compound, case, functional, remark, log10 of the uptake rate on Ru(0001) over that on Si3N4 (150 °C), log10 of the uptake rate on Ru(0001) over that on Si3N4 (250 °C), log10 of the uptake rate on Ru(0001) over that on Si3N4 (350 °C)
bare Ru(0001) versus amorphous Si3N4 with 4.3 NH2 and 4.3 NH per nm², "initial uptake of bis(ethylcyclopentadienyl)ruthenium after the inhibitor thiophene (100 Pa; a full layer wherever it stays), precursor at 10 Pa", transition-state theory on r²SCAN+rVV10 (no better than guessing on published processes), "this method missed its lab check on sticking probabilities; first steps on ideal surfaces, not a film's selectivity; one patch of a glass that a learned potential made; the slab has a lower form; this approach missed its lab check on selectivity; uptake on Ru(0001) is rough; uptake on Si3N4 is rough", 21.8, 17.5, 14.7